Computed values

## C<sub>3</sub>FeLa<sub>3</sub> (Cmcm)
DFT (PBEsol) results
formation energy per atom: -0.1 eV atom⁻¹

## STe<sub>7</sub>W<sub>4</sub> (P3m1), neutral V<sub>Te</sub> (site 3 of 7), relative to the pure elements, supercell of 36 atoms
DFT (PBEsol) results
remark: doubtful: it includes the strain energy of another functional's geometry
E<sub>f</sub>: 2.5 eV

## Cu<sub>5</sub>Pd<sub>2</sub>Rh (I4/mmm), neutral Rh<sub>Pd</sub>, 32 atoms/cell
rev-vdW-DF2 results
D(E) averaged from about 0.4 eV below to about 0.4 eV above E<sub>F</sub>: 0.960 states/eV per atom

## Al<sub>2</sub>MoO<sub>9</sub>Sr<sub>3</sub> (P-3m1), neutral V<sub>Sr</sub> (site 2 of 2), relative to the pure elements, supercell of 45 atoms
optB86b-vdW results
remark: doubtful: it includes the strain energy of another functional's geometry
E<sub>f</sub>: 8.4 eV

## RbSbS2 (P-1), As substituting for S (site 4 of 4), 1 in 16
HSE06 hybrid DFT results
a-axis lattice constant: 6.728 Å
unit-cell edge length b: 6.669 Å
cell length c: 12.15 Å
average distance from the impurity site to its closest neighbour: 2.626 Å
relative change in volume per atom: 1.718 %

## Fr<sub>4</sub>P<sub>2</sub>Zn (R-3m), neutral V<sub>Fr</sub> (6-fold site), relative to the pure elements, supercell of 28 atoms
r²SCAN+D3(BJ) results
remark: doubtful: it includes the strain energy of another functional's geometry
E<sub>f</sub>: 1.7 eV

## TiAu4 (I4/m)
DFT (PBEsol) results
cell volume per atom: 17 A^3/atom

## gamma-CuTi-type AgTi, Sc<sub>Ti</sub>, substitution level 1/16
r2SCAN meta-GGA results
D(E) averaged from about 0.4 eV below to about 0.4 eV above E<sub>F</sub>: 0.489 states/eV per atom

## TiRh2Ni (P4/mmm)
r2SCAN meta-GGA results
D(E) averaged from about 0.4 eV below to about 0.4 eV above E<sub>F</sub>: 0.874 states/eV per atom

## wolframite-type scandium niobate (P2/c), Re<sub>Nb</sub>, 25% Re doping
r2SCAN meta-GGA results
total spin moment per cell: 2 μB
largest local spin magnetic moment μ<sub>spin</sub>: 1.023 μB

## Ca<sub>2</sub>InPd<sub>4</sub>Sn, film with its surfaces parallel to the (10-10) planes, thickness ≈ 8 Å, Mg substituted for the outermost Ca
HSE12s results
electron work function: 3.8 eV

## AlGaLa<sub>2</sub>O<sub>6</sub> (P2<sub>1</sub>/c)
MACE-MPA-0 (machine-learned potential) results
formation energy per atom: -3.2 eV atom⁻¹

## Ag<sub>4</sub>AlZn<sub>5</sub> (P4/mmm)
HISS results
calculated E<sub>gap</sub>: 0.0 eV

## S<sub>3</sub>Se<sub>4</sub>TeZn<sub>8</sub> (Pm)
HSE06 hybrid DFT results
calculated largest gap near E<sub>F</sub>: 1.873 eV
calculated energy of the lowest unoccupied state relative to the highest occupied state: 1.873 eV

## Cu<sub>2</sub>MoTi<sub>3</sub> (P4/mmm)
DFT (PBEsol) results
D(E) averaged from about 0.2 eV below to about 0.2 eV above E<sub>F</sub>: 1.181 states/eV per atom
Hill-averaged shear modulus G<sub>H</sub>: 46.94 GPa
aggregate Young's modulus Y (VRH): 127.7 GPa
elastic stiffness constant C<sub>11</sub>: 217.0 GPa
elastic stiffness constant C<sub>12</sub>: 134.5 GPa
elastic stiffness constant C<sub>13</sub>: 123.6 GPa

## AsTe<sub>2</sub>Tl (11-20) surface (R3m), 4.2 Å thick film
optB88-vdW results
valence band maximum below the vacuum level: 4.9 eV